Simulation summary

| formula | case | theory | remark | result |
|---|---|---|---|---|
| clean RuAl(110) surface | surface Ru atom (bonded to 6 Al and 4 Ru, and to Cl and Al of the adsorbate; 0.1 Å above the adsorbate-free surface's top heavy atom) beside intact adsorbed AlMe2Cl, surface concentration Γ = 1.00 nm⁻² | RPBE ΔSCF on r2SCAN+rVV10 geometries | its lab check passed, but had no case like this; at best metastable, as a reacted form is lower | Ru 3d5/2 core-level shift with respect to the substrate line 0.11 eV |
| H_O in a-GaZnO (Ga:Zn = 2:1) | total charge +1, r(H–Ga)₁ = 1.68 Å, r(H–Ga)₂ = 1.73 Å, r(H···O) = 2.69 Å to the nearest O | r²SCAN | a learned potential made the glass; this method's wavenumbers just missed their lab check | harmonic ν$_{max}$ of H 1502 cm-1; net Bader charge of H -0.43 e |
| gas-phase reaction SiH(NMe2)3 + NH3 → Si(NH2)(NMe2)3 + H2 | - | transition-state theory on CCSD(T)//PBE0-D3(BJ) | not checked against measurements; the barrier from the reactants' complex may be much higher | common logarithm of the pseudo-unimolecular rate constant in s⁻¹ at 200 °C with the co-reactant at 100 Pa -17.6; common logarithm of the pseudo-unimolecular rate constant in s⁻¹ at 300 °C with the co-reactant at 100 Pa -14.1; common logarithm of the pseudo-unimolecular rate constant in s⁻¹ at 400 °C with the co-reactant at 100 Pa -11.7 |
| the gas-phase dissociation Ni(MeCp)H → Ni(MeCp) + H | - | PBE0-D3(BJ)//ωB97X-D3(BJ) | not checked against measurements | BDE at 0 K 2.88 eV |